Task: estimate the r²SCAN+rVV10 result for 3R-copper aluminum oxide (partner: Au(111)).
Answer: adhesion energy per unit area on Au(111) calculated with r2SCAN+rVV10 0.97 J/m^2, wetting ratio with the gold (111) surface calculated using r2SCAN with the rVV10 van der Waals correction 0.41 and interface energy with Au(111) (r2SCAN+rVV10) 1.53 J/m^2